Calculated properties

We ran r2SCAN+rVV10 on the band of the Si-O stretch of OH bonded to Si (mixed with the motion of the slab's own bonds; the higher in wavenumber of 2 such; 2 modes per cell) at the reacting site after the step O-H* + SiMe2(NMe2)2 → O-SiMe(NMe2)2* + CH4 on amorphous SiO$_{2}$ surface carrying 4.1 × 10¹⁴ OH/cm² (1.5 nm² cell) (remark: such values missed their lab check in r2SCAN+rVV10; one small patch, and a learned potential made the glass; the product may have lower forms) and found that its intensity-weighted mean harmonic frequency is 1005 1/cm and its harmonic frequency with H replaced by D is 1014 1/cm. When the band of the O-C stretch of CH3 bonded to O (mixed with the skeletal bend at Si bonded to C, two O and Si; 3 modes per cell) at the reacting site after the step Si-H* + Si(nPr)(OMe)3 → Si-Si(nPr)(OMe)2* + MeOH on Si(100)-(2×1), with one H on each dimer atom (1.2 nm² cell) is calculated with rev-vdW-DF2 (remark: the product may have lower forms), the intensity-weighted mean harmonic frequency is 1057 1/cm. When magnesium incorporated on the silicon sublattice next to antisite silicon on the nitrogen sublattice in β-Si$_{3}$N$_{4}$ (charge +3, C1 but nearly Cs symmetry, local vibrational mode: the highest of 2, mainly a stretch of N-Si) is calculated with DFT (r2SCAN) (remark: may depend on the cell's size and k-points; may lie within the host's longitudinal optical band), the harmonic frequency ω is 1135 1/cm.